Simulation summary

We ran r2SCAN on Mg2NbN3 (space group No. 36) and found that its K0 is 125 GPa.